Compound  Symmetry  Case  Theory  Remark  Work function [eV]
intermetallic ZrAu2Ga  -  (110)-oriented film, about 9 Å thick, with Cu for the outermost Au  r²SCAN  -  4.43
Y3Ni2CuAl3  -  (10-10) film, about 12 Å thick (on the ordered crystal's own axes), with Sc for the outermost Y  HSE12  -  3.26
tetragonal cobalt palladium silicide (CoPdSi)  P4/nmm, tetragonal  (100) slab, 14.0 Å film  r²SCAN  -  4.63
tetragonal intermetallic NiAu2Zn  P4mm, tetragonal  (110) slab, 8.1 Å film  LDA  -  5.22
intermetallic YbIr  -  (110)-oriented film, about 12 Å thick, with Pd for the outermost Ir  GGA-PBEsol  doubtful  3.18
tetragonal intermetallic RuRh3  I4/mmm, tetragonal  (100) slab, 3.8 Å film  GGA-PBEsol  -  5.17
hexagonal Zr3Ti3Ge2Si  P-62m, hexagonal  (10-10) slab, 18.2 Å film  r²SCAN+SOC  -  3.53
hexagonal intermetallic TiZnGa  P-6m2, hexagonal  (11-20) slab, 12.5 Å film  r²SCAN+SOC  -  4.68
RuCo3  P-3m1  (10-10) surface, 6.7 Å film  HSEsol  -  4.71
tetragonal intermetallic VPtGa  I4mm, tetragonal  (110) slab, 7.8 Å film  r²SCAN  -  4.50
trigonal lanthanum bismuth sulfide (La3BiS2)  P-3m1, trigonal  (11-20) slab, 4.3 Å film  r²SCAN  -  2.59
tetragonal Ti3CN2  P4/nmm, tetragonal  (100) slab, 9.0 Å film  MS1  -  3.19
tetragonal intermetallic Sc4ZrAg  P4/mmm, tetragonal  (101) slab, 9.3 Å film  SG4  -  3.20
NbAsSe5  P21/m  sheet, 1 layer  LDA  -  4.85
MoNi3  P63/mmc  (10-10) surface, 13.0 Å film  BEEF-vdW  -  4.78
RuAsTe  P21/c  (001) surface, 11.7 Å film  HSE  doubtful  4.69